Computed values

AlGaP2 (P-4m2); WC; average electron effective mass: 0.35 m_0